Crystal; System; Functional; Remark; Result
Si0.5Ge0.5(100)-(2×1), with one H on each dimer atom, then modified (added HCl: 3.3 per nm²); recoil ejection of H from the surface, kick along the outward normal to the H atom, which has 1 H-Ge bond to the surface and lies 2.10 Å below the highest atom, 1.22 nm² cell at 0 K; r²SCAN molecular dynamics; not checked against measurements; "estimated residual outward kinetic energy of H after escape, for a recoil energy of 3.337 eV 0.09 eV; estimated residual outward kinetic energy of H after escape, for a recoil energy of 4.753 eV 1.53 eV"
bare p(2×2) buckled-dimer (100) surface of silicon modified by adding 10.2 hydrogen atoms per square nanometer; recoil ejection of H from the surface, outermost H atom with 1 H-Si bond to the surface, recoil along the outward surface normal, 1.18 nm² cell, 0 K; r²SCAN molecular dynamics; not checked against measurements; "estimated residual outward kinetic energy of H after escape, for a recoil energy of 3.694 eV 0.09 eV; estimated residual outward kinetic energy of H after escape, for a recoil energy of 5.2 eV 1.65 eV"